## Pt(CH2CHCH2)(ads) → Pt(ads) + CH2CHCH2(ads) on Pt(111)
harmonic transition-state theory on rev-vdW-DF2 results
remark: this method missed its lab check on barriers
decadic logarithm of the forward rate coefficient in s⁻¹ at 200 °C: 5.2
decadic logarithm of the forward rate coefficient in s⁻¹ at 300 °C: 6.5
decadic logarithm of the forward rate coefficient in s⁻¹ at 400 °C: 7.3
log₁₀(k_−1/s⁻¹), reverse step, per site with θ = 1 for each reacting adsorbate, T = 300 °C: 9.7

## insertion Sn(CH3)4(g) + SiF2(g) → Sn(SiF2CH3)(CH3)3(g)
ωB97M-V//ωB97X-D3(BJ) results
remark: this method missed its lab check on activation energies
ΔH‡(298 K) relative to separated reactants on the singlet surface: 82.6 kJ mol⁻¹